Computed values

Crystal, Case, Theory, Remark, Initial-state contribution to the O 1s binding energy shift from the average over O atoms in the defect-free film [eV], Initial-state ΔBE(O 1s) vs. the same atom without the defect [eV]
amorphous In-Ga-Zn oxide (In:Ga:Zn = 1:4:1), "O atom (bonded to 2 Ga and 1 Zn; 3.98 Å from the defect) at an O vacancy holding one H (charge +1; as H on metal; the missing O was bonded to 3 Ga; nearest metals Ga at 1.8 Å, Ga at 2.0 Å, Ga at 2.1 Å, Ga at 2.8 Å and Ga at 3.4 Å)", r2SCAN meta-GGA, "not checked against measurements; a learned potential made the glass; without the cell's charged background, about 0.2 eV higher per unit of positive charge; with the core hole its sign may differ", -0.04, -0.01
a-InGaZnO4 (cooling rate 3 K/ps), "O atom (bonded to 3 In and 1 Ga; 3.81 Å from the defect) at an O vacancy holding one H (charge -1; as H on metal; the missing O was bonded to 2 In and 1 Ga; nearest metals Ga at 1.5 Å, In at 1.8 Å, In at 2.3 Å, Zn at 3.1 Å and Zn at 3.2 Å)", r2SCAN meta-GGA, "not checked against measurements; a learned potential made the glass; it may ionize in a larger cell; metals trap two of the electrons, and in HSE06 such forms are almost never as stable as charge +1; without the cell's charged background, about 0.2 eV higher per unit of positive charge; with the core hole its sign may differ", 0.64, -0.21
amorphous oxide with a metal composition of In:Ga:Zn = 4:2:3, "O atom (bonded to 2 In and 1 Zn; 3.55 Å from the defect) at interstitial H (charge +1; as a hydroxyl; nearest metals Zn at 2.4 Å, Zn at 2.5 Å, Ga at 2.6 Å, In at 2.7 Å and In at 2.8 Å)", r2SCAN meta-GGA, "not checked against measurements; a learned potential made the glass; without the cell's charged background, about 0.2 eV higher per unit of positive charge; with the core hole its sign may differ", -0.59, 0.03
amorphous In-Ga-Zn oxide (In:Ga:Zn = 1:2:1), "O atom (bonded to 1 In, 1 Ga and 1 Zn; 3.19 Å from the defect) at an O vacancy holding one H (charge -1; as H on metal; the missing O was bonded to 2 In and 1 Ga; nearest metals Ga at 1.6 Å, In at 1.9 Å, In at 2.3 Å, In at 3.2 Å and Zn at 3.3 Å)", r2SCAN meta-GGA, "not checked against measurements; a learned potential made the glass; metals trap two of the electrons, and in HSE06 such forms are almost never as stable as charge +1; without the cell's charged background, about 0.2 eV higher per unit of positive charge; with the core hole its sign may differ", -0.63, -0.19
amorphous-phase In2O3, "O atom (of a hydroxyl; neighbours In at 2.20 Å (which has 5 O), In at 2.21 Å (5 O), In at 2.62 Å (6 O); H at 0.995 Å; 1.0 Å from the defect) at interstitial H (charge +1; as a hydroxyl; nearest metals In at 2.6 Å, In at 2.7 Å, In at 2.8 Å, In at 2.9 Å and In at 3.1 Å)", r2SCAN meta-GGA, "not checked against measurements; a learned potential made the glass; without the cell's charged background, about 0.2 eV higher per unit of positive charge; with the core hole its sign may differ", 0.89, 1.56
a-InZnO (In:Zn = 1:2), "O atom (bonded to 2 In and 1 Zn; 3.82 Å from the defect) at interstitial H (charge -1; as H on metal; nearest metals In at 1.9 Å, In at 1.9 Å, In at 3.1 Å, Zn at 3.1 Å and Zn at 3.2 Å)", r2SCAN meta-GGA, "not checked against measurements; a learned potential made the glass; usually not the lowest form at this charge; without the cell's charged background, about 0.2 eV higher per unit of positive charge; with the core hole its sign may differ", -0.63, -0.01
amorphous In-Ga-Zn oxide (In:Ga:Zn = 2:1:3), "O atom (bonded to 2 In and 2 Zn; 3.24 Å from the defect) at an O vacancy holding one H (charge +1; as H on metal; the missing O was bonded to 1 In, 2 Ga and 1 Zn; nearest metals Ga at 1.8 Å, Zn at 2.0 Å, Ga at 2.3 Å, In at 2.6 Å and In at 3.3 Å)", r2SCAN meta-GGA, "not checked against measurements; a learned potential made the glass; without the cell's charged background, about 0.2 eV higher per unit of positive charge; with the core hole its sign may differ", 0.05, -0.03
a-InGaO (In:Ga = 3:1), "O atom (bonded to 4 In; 3.18 Å from the defect) at interstitial H (charge +1; as a hydroxyl; nearest metals In at 2.5 Å, In at 2.6 Å, In at 2.8 Å, In at 2.9 Å and In at 2.9 Å)", r2SCAN meta-GGA, "not checked against measurements; a learned potential made the glass; without the cell's charged background, about 0.2 eV higher per unit of positive charge; with the core hole its sign may differ", 0.21, 0.10
a-GaZnO (Ga:Zn = 5:1), "O atom (bonded to 3 Ga and 1 Zn; 3.78 Å from the defect) at interstitial H (charge +1; as a hydroxyl; nearest metals Ga at 2.4 Å, Ga at 2.6 Å, Ga at 2.6 Å, Ga at 2.8 Å and Ga at 3.4 Å)", r2SCAN meta-GGA, "not checked against measurements; a learned potential made the glass; includes a lasting rearrangement of the glass; without the cell's charged background, about 0.2 eV higher per unit of positive charge; with the core hole its sign may differ", 0.44, 0.01
amorphous oxide with a metal composition of In:Ga:Zn = 10:1:1, "O atom (bonded to 4 In; to 3 In without the defect; 3.68 Å from the defect) at interstitial H (charge +1; as a hydroxyl; nearest metals In at 2.7 Å, In at 2.7 Å, In at 2.8 Å, In at 2.8 Å and In at 2.9 Å)", r2SCAN meta-GGA, "not checked against measurements; a learned potential made the glass; without the cell's charged background, about 0.2 eV higher per unit of positive charge; with the core hole its sign may differ", -0.05, 0.30
amorphous oxide with a metal composition of In:Ga:Zn = 2:1:1, "O atom (bonded to 2 In and 2 Zn; 2.76 Å from the defect) at an O vacancy holding one H (charge -1; as H on metal; the missing O was bonded to 2 In and 2 Zn; nearest metals Zn at 1.5 Å, In at 2.1 Å, In at 2.2 Å, Zn at 2.4 Å and In at 3.4 Å)", r2SCAN meta-GGA, "not checked against measurements; a learned potential made the glass; it may ionize in a larger cell; metals trap two of the electrons, and in HSE06 such forms are almost never as stable as charge +1; without the cell's charged background, about 0.2 eV higher per unit of positive charge; with the core hole its sign may differ", 0.44, 0.17
amorphous oxide with a metal composition of In:Ga:Zn = 3:1:2, "O atom (bonded to 2 In and 1 Zn; to 3 In and 1 Zn without the defect; 2.57 Å from the defect) at an O vacancy holding one H (charge -1; as H on metal; the missing O was bonded to 2 In and 1 Ga; nearest metals Ga at 1.8 Å, In at 2.2 Å, In at 2.4 Å, Ga at 3.4 Å and Zn at 3.5 Å)", r2SCAN meta-GGA, "not checked against measurements; a learned potential made the glass; it may ionize in a larger cell; metals trap two of the electrons, and in HSE06 such forms are almost never as stable as charge +1; without the cell's charged background, about 0.2 eV higher per unit of positive charge; with the core hole its sign may differ", -0.79, -0.08
amorphous In-Ga-Zn oxide (In:Ga:Zn = 1:3:6), "O atom (bonded to 4 Zn; 3.78 Å from the defect) at an O vacancy holding one H (charge -1; as H on metal; the missing O was bonded to 2 Ga and 2 Zn; nearest metals Ga at 1.3 Å, Zn at 1.8 Å, Zn at 2.0 Å, Zn at 3.1 Å and Ga at 3.6 Å)", r2SCAN meta-GGA, "not checked against measurements; a learned potential made the glass; metals trap two of the electrons, and in HSE06 such forms are almost never as stable as charge +1; includes a lasting rearrangement of the glass; without the cell's charged background, about 0.2 eV higher per unit of positive charge; with the core hole its sign may differ", -0.03, -0.19
amorphous oxide with a metal composition of In:Ga:Zn = 1:1:4, "O atom (bonded to 4 Zn; 3.42 Å from the defect) at an O vacancy (charge +2; the missing O was bonded to 1 In, 1 Ga and 2 Zn; nearest metals Zn at 1.7 Å, Zn at 2.1 Å, Ga at 2.3 Å, In at 2.7 Å and Zn at 3.1 Å)", r2SCAN meta-GGA, "not checked against measurements; a learned potential made the glass; without the cell's charged background, about 0.2 eV higher per unit of positive charge; with the core hole its sign may differ", 0.43, -0.06
amorphous oxide with a metal composition of In:Ga:Zn = 1:3:2, "O atom (bonded to 1 In and 3 Zn; 2.38 Å from the defect) at interstitial H (charge +1; as a hydroxyl; nearest metals Ga at 2.4 Å, Zn at 2.5 Å, Zn at 2.8 Å, Zn at 2.9 Å and Zn at 2.9 Å)", r2SCAN meta-GGA, "not checked against measurements; a learned potential made the glass; without the cell's charged background, about 0.2 eV higher per unit of positive charge; with the core hole its sign may differ", -0.15, 0.18
amorphous oxide with a metal composition of In:Ga:Zn = 1:1:2, "O atom (bonded to 2 Ga and 1 Zn; 2.65 Å from the defect) at an O vacancy (charge +2; the missing O was bonded to 2 Ga and 1 Zn; nearest metals Zn at 1.9 Å, Ga at 2.2 Å, Zn at 2.5 Å, Zn at 2.6 Å and Ga at 2.9 Å)", r2SCAN meta-GGA, "not checked against measurements; a learned potential made the glass; includes a lasting rearrangement of the glass; without the cell's charged background, about 0.2 eV higher per unit of positive charge; with the core hole its sign may differ", 0.46, 0.15